| Compound | Case | Method | Remark | Sublimation energy excluding zero-point and thermal contributions [kJ mol⁻¹] | Enthalpy change on sublimation at 298 K [kJ mol⁻¹] | Dispersion component (D4) of the static energy of sublimation [kJ mol⁻¹] |
|---|---|---|---|---|---|---|
| solid-state Be₄(NO₃)₆O | molecular crystal, space group Pa-3, 8 formula units per primitive cell | r2SCAN-D4//rev-vdW-DF2 | the same calculation in rev-vdW-DF2 missed its lab check on differences between like compounds | 125.2 | 120.3 | 69.8 |